Calculations on an O atom (neighbours Ga at 1.81 Å (which has 4 O), Zn at 1.93 Å (5 O), Zn at 2.01 Å (3 O); 2.6 Å from the defect) at interstitial H (charge -1; as H on metal; nearest metals Zn at 1.6 Å, Zn at 1.8 Å, Ga at 2.6 Å, Zn at 2.7 Å and In at 3.2 Å) in amorphous InGaZnO4 with r2SCAN (remark: such values missed their lab check; a learned potential made the glass; usually not the lowest form at this charge) yield a C_Q(¹⁷O) of 4.73 MHz and an asymmetry ηQ of the quadrupole coupling tensor of 0.74. Calculations on Sb at the Al position in α-aluminium oxide [R-3c] (μ_tot(q = +1) = 1 μB, μ_tot(q = 0) = 0 μB) with r2SCAN + one-dimensional multiphonon theory with HSE06 coupling (remark: one charge is never the lowest (negative U); such values missed their lab check badly, and real capture can be far faster) yield a direct NMP hole capture cross section, 300 K, charge state 0 of 2.5e-21 cm². With optB86b-vdW, we obtain for a 5-layer stack of MoS2 in AbA BcB CbC BaB AbA stacking (site letters run upward through the stack, cations lowercase and anions uppercase) (remark: not checked against measurements) an atom-averaged electrostatic potential of layer 2 minus that of layer 1 (counting from the bottom) of -50.2 mV, an atom-averaged electrostatic potential of layer 3 minus that of layer 2 (counting from the bottom) of -1.2 mV, an atom-averaged electrostatic potential of layer 4 minus that of layer 3 (counting from the bottom) of -57.9 mV and an atom-averaged electrostatic potential of layer 5 minus that of layer 4 (counting from the bottom) of -9.1 mV. With HSE06-D3//r2SCAN+rVV10, we obtain for SiH4 adsorbed on fluorinated monoclinic ZrO2(001) with 7.5 bridging F per nm² (non-dissociative adsorption, θ = 0.93 nm⁻²) (remark: not checked against measurements) an E_ads (negative for stable adsorption) of -0.48 eV. With r2SCAN-D4//ωB97X-D3(BJ), we obtain for the gas-phase ion-pair formation e⁻ + BMe(NH2) → B(NH2)⁺ + CH3⁻ + e⁻ (remark: not checked against measurements) a thermodynamic threshold energy at 0 K of 11.90 eV. With r2SCAN-D4//ωB97X-D3(BJ), we obtain for WCl3(NH2)⁺ formation from gas-phase WCl4(NH2) (e⁻ + WCl4(NH2) → WCl3(NH2)⁺ + Cl + 2e⁻) (remark: not checked against measurements) a thermodynamic threshold energy at 0 K of 10.72 eV. Calculations on the reaction Mo(PhEt)* → Mo(cyclo[C(CHCH3)CHCHCHCHCH])* + H* on Mo(321) (PhEt: ethylbenzene) with RPBE//rev-vdW-DF2 (remark: the barrier may be too low, as DFT didn't follow the whole path) yield a reaction barrier measured from the adsorbed reactant of 0.10 eV. Calculations on the reaction O-[C3H9Si]* + Hf(NMe2)4 → O-Hf(NMe2)3* + [C3H9Si]NMe2 (Hf(NMe2)4 = tetrakis(dimethylamido)hafnium) at a full inhibitor layer of hexamethyldisilazane (bound by SiMe3(NHSiMe3) + H* → SiC3H9* + SiC3H11N; 2.5 per nm²), less one molecule per cell, on OH-terminated amorphous HfO2 (6.7 OH nm⁻²) (1.19 nm² supercell, gas pressure 10 Pa) with transition-state theory on rev-vdW-DF2//r2SCAN+rVV10 (remark: not checked against measurements; from a constrained structure, not a true saddle; one patch of a glass that a learned potential made; other bonds change too; with estimated vibrations) yield a log10 of the surface reaction rate constant relative to the adsorbed state, k in s⁻¹, T = 250 °C of -2.5.